DFT (LDA) run on NbMo2 in I4/mmm finished: bulk modulus = 261 GPa
DFT-PBEsol run on L12 LuAl3 in Pm-3m finished: bulk modulus = 86 GPa
MACE-MPA-0 (machine-learned potential) run on ZrMoN2 in P-6m2 (remark: doubtful: it relaxed to a cell whose proportions differ from the given one's by over 8%) finished: bulk modulus = 222 GPa
PET-OMAD-S (machine-learned potential) run on NaCl-type CdTe finished: bulk modulus = 49 GPa; vs experimental value: bulk modulus = 68.7 GPa (6-coordinate, high-pressure phase)